Compound	Space group	Case	Method	Result
Sc₂Zn₂O₅	R3m	-	DFT-r2SCAN	ΔEf -2.77 eV per atom
Mo₂BaO₅	P2/m	-	DFT-r2SCAN	ρ_calc 6.91 g/cm³; decomposition energy (negative if stable) 35 meV per atom; cohesive energy of the solid 5.87 eV per atom; N(EF) 0.20 per eV per atom
InAuCuTi	F4̄3m	NSP calculation	DFT-HSE06	ρ_calc 10.55 g/cm³
MgZn10Al18HfO40	C2/m	-	DFT-r2SCAN	ΔEf -2.87 eV per atom